First-principles data

gallium silicide (GaSi₆₄) [P4̄3m], (110) facet, terminated by GaSi₁₆ over 16 Si by r2SCAN meta-GGA → work function φ 4.86 eV
titanium indium nitride (Ti₆In₂N) [I4/mmm], (110) facet, terminated by Ti₄N over Ti₂In₂ by r2SCAN meta-GGA → work function φ 4.24 eV
La₅B₂N₆(001) surface [C2/m], terminated by half a plane of La over N by r2SCAN meta-GGA → work function φ 1.27 eV
Heusler Co2NbAl [Fm-3m], (100) surface, ending in half a plane of Co over NbAl by r2SCAN meta-GGA → work function φ 4.18 eV
SrAu₂ intermetallic [Imma], (001) facet, terminated by Sr over 2 Au by r2SCAN meta-GGA → work function φ 2.34 eV
magnesium mercury selenide (MgHg₄Se₅) [I4̄m2], (103) facet, terminated by Se over Hg and Se by r2SCAN+rVV10 → work function φ 6.32 eV
nickel silicide (NiSi) [Pmmn], (010) facet, terminated by NiSi over NiSi by r2SCAN meta-GGA → work function φ 4.95 eV [measured: NiSi (Pnma): work function = 4.7 eV]
Sr₁₁In₇ intermetallic [Fm3̄m], (100) facet, terminated by 4 Sr over 4 Sr and 4 In by r2SCAN meta-GGA → work function φ 2.51 eV
palladium thallium arsenide (Pd₅TlAs) [P4/mmm], (101) facet, terminated by Pd over Pd and TlAs by r2SCAN meta-GGA → work function φ 4.43 eV
barium silver germanide (BaAg₂Ge₂) [I4/mmm], (001) facet, terminated by half a plane of Ag over Ge by r2SCAN meta-GGA → work function φ 4.01 eV
rock-salt VN [Fm-3m], (210) surface, ending in VN over VN by r2SCAN meta-GGA → work function φ 3.66 eV [measured: VN (Fm-3m): work function = 2.75 eV (thermionic emission)]
Cu3Si [I4/mmm], (001) surface, ending in 2 Cu over CuSi by r2SCAN meta-GGA → work function φ 4.58 eV
La₆In₂CO(100) surface [Fm3̄m], terminated by La₄CO over La₂In₂ by r2SCAN meta-GGA → work function φ 2.71 eV
G-phase Ti₆Ni₇Al₁₆(110) surface, terminated by 2 Ti (out of Ti₂Al₂) over Ti₂Ni₃Al₈ by r2SCAN meta-GGA → work function φ 4.01 eV
YHfAu₄ intermetallic [P4/mmm], (001) facet, terminated by Au over Y by r2SCAN meta-GGA → work function φ 4.73 eV
Y₃MgRuIr₂Zn₂(011) surface [Amm2], terminated by Mg over YRuZn by r2SCAN meta-GGA → work function φ 3.23 eV
σ-Nb₂Al(001) surface, terminated by 4 Nb over Nb₆Al₅ by r2SCAN meta-GGA → work function φ 3.69 eV
lutetium iron antimonide (Lu₆FeSb₂) [P6̄2m], (0001) facet, terminated by Lu₃Sb₂ over Lu₃Fe by r2SCAN meta-GGA → work function φ 3.33 eV
niobium ruthenium boride (NbRuB) [Pmma], (100) facet, terminated by Ru over NbRuB by r2SCAN meta-GGA → work function φ 4.01 eV
CaLa₅In₃ intermetallic [P6̄2m], (101̄1) facet, terminated by Ca over LaIn by r2SCAN meta-GGA → work function φ 2.88 eV
V₂Pd₃ intermetallic [I4/mmm], (001) facet, terminated by Pd over V by r2SCAN meta-GGA → work function φ 4.33 eV
MoRu₆Al₅ intermetallic [Immm], (011) facet, terminated by half a plane of Ru over Al, Ru, Al, Ru, Al, Ru and Mo by r2SCAN meta-GGA → work function φ 4.27 eV
MoAl₅ intermetallic [P6₃22], (0001) facet, terminated by 3 Al over MoAl₂ by r2SCAN meta-GGA → work function φ 4.31 eV
V₃GeN(001) surface [Cmcm], terminated by VGe over V by r2SCAN meta-GGA → work function φ 4.20 eV
Ru2MnSn [Fm-3m], (111) surface, ending in Mn over Ru by r2SCAN meta-GGA → work function φ 4.18 eV
palladium zinc selenide (Pd₅ZnSe) [P4/mmm], (100) facet, terminated by Pd₃Se over Pd₂Zn by r2SCAN meta-GGA → work function φ 4.88 eV
lanthanum rhodium copper germanide (La₂Rh₂CuGe₃) [Amm2], (001) facet, terminated by half a plane of La over Ge and 2 Rh by r2SCAN meta-GGA → work function φ 2.45 eV
tetragonal Ru₂Sn₃(100) surface, terminated by half a plane of Sn over Sn and 2 Ru by r2SCAN meta-GGA → work function φ 4.48 eV
titanium niobium aluminum carbide (Ti₃NbAl₂C₂) [P3m1], (101̄1) facet, terminated by half a plane of C over Al, Ti and Nb by r2SCAN meta-GGA → work function φ 4.37 eV
Zr₂SbP(0001) surface [P6₃/mmc], terminated by Zr over P by r2SCAN meta-GGA → work function φ 4.00 eV
Hf3Pd4P3 [Pnma], (101) surface, ending in P over Hf by r2SCAN meta-GGA → work function φ 4.64 eV
ScIr3B2 [P6/mmm], (10-10) surface, ending in B over 2 Ir by r2SCAN meta-GGA → work function φ 5.27 eV